When Sr3BiRhO6 (space group R-3c) is calculated with r2SCAN + spin-orbit coupling, the magnitude of the valence-band spin splitting is 0.00 meV, the valence-band spin-splitting coefficient α is 0.00 eV Å, the magnitude of the conduction-band spin splitting is 0.00 meV and the conduction-band spin-splitting constant α is 0.00 eV Å. We ran r2SCAN + spin-orbit coupling on IrAsTe (space group P21/c) and found that its magnitude of the valence-band spin splitting is 0.00 meV, its valence-band spin-splitting coefficient α is 0.00 eV Å, its magnitude of the conduction-band spin splitting is 0.00 meV and its conduction-band spin-splitting constant α is 0.00 eV Å. We ran r2SCAN + spin-orbit coupling on CsZn2AsH2 (space group Cmcm) and found that its magnitude of the valence-band spin splitting is 0.00 meV, its valence-band spin-splitting coefficient α is 0.00 eV Å, its magnitude of the conduction-band spin splitting is 0.00 meV and its conduction-band spin-splitting constant α is 0.00 eV Å. We ran r2SCAN + spin-orbit coupling on Li2Ga2GeS6 (space group Fdd2) and found that its magnitude of the valence-band spin splitting is 0.00 meV and its magnitude of the conduction-band spin splitting is 0.00 meV. We ran r2SCAN + spin-orbit coupling on C8H6N4 (space group P-1) and found that its magnitude of the valence-band spin splitting is 0.00 meV, its valence-band spin-splitting coefficient α is 0.00 eV Å, its magnitude of the conduction-band spin splitting is 0.00 meV and its conduction-band spin-splitting constant α is 0.00 eV Å. When KTl3In2Cl6 (space group C2/m) is calculated with r2SCAN + spin-orbit coupling, the magnitude of the valence-band spin splitting is 0.00 meV, the valence-band spin-splitting coefficient α is 0.00 eV Å, the magnitude of the conduction-band spin splitting is 0.00 meV and the conduction-band spin-splitting constant α is 0.00 eV Å. We ran r2SCAN + spin-orbit coupling on C21H14ClNO (space group P-1) and found that its magnitude of the valence-band spin splitting is 0.00 meV, its valence-band spin-splitting coefficient α is 0.00 eV Å, its magnitude of the conduction-band spin splitting is 0.00 meV and its conduction-band spin-splitting constant α is 0.00 eV Å. When Na2BeSnF6 (space group P1) is calculated with r2SCAN + spin-orbit coupling, the magnitude of the valence-band spin splitting is 0.00 meV, the magnitude of the conduction-band spin splitting is 0.00 meV and the conduction-band spin-splitting constant α is 0.15 eV Å.